DFT results

We ran r2SCAN+rVV10 on a shorted MIM capacitor with a wurtzite Al0.67Sc0.33N(0001) dielectric and Mo(110) electrodes (8 cation planes thick, ordered alloy with zigzag chains of the rarer cation, bcc Mo strained to fit the film, abrupt single-domain model, with Ru in place of the metal of the electrode's first plane at its top interface, polarized away from the top interface, at the interface that the polarization points away from) (remark: not checked against measurements; an electrode reconstructed) and found that its areal density of N(film)–Ru(electrode) contacts is 15.7 per nm², its minimum distance between N in the film and Ru in the electrode is 2.09 angstrom, its mean interfacial bond length between film N and electrode Ru is 2.24 angstrom, its areal density of Sc(film)–Ru(electrode) contacts is 13.3 per nm², its minimum distance between Sc in the film and Ru in the electrode is 2.71 angstrom and its mean interfacial bond length between film Sc and electrode Ru is 3.14 angstrom.
When a shorted capacitor of wurtzite Al0.67Sc0.33N (0001) between Ru(0001) electrodes (8 cation planes thick, ordered alloy with zigzag chains of the rarer cation, hcp Ru strained to fit the film, abrupt single-domain model, with 1/3 N removed for each outermost cation at its top interface, polarized toward the top interface, at the interface that the polarization points away from) is calculated with r2SCAN+rVV10 (remark: not checked against measurements), the areal density of N(film)–Ru(electrode) contacts is 16.9 per nm², the minimum distance between N in the film and Ru in the electrode is 2.07 angstrom, the mean interfacial bond length between film N and electrode Ru is 2.31 angstrom, the areal density of Sc(film)–Ru(electrode) contacts is 13.3 per nm², the minimum distance between Sc in the film and Ru in the electrode is 2.68 angstrom and the mean interfacial bond length between film Sc and electrode Ru is 3.12 angstrom.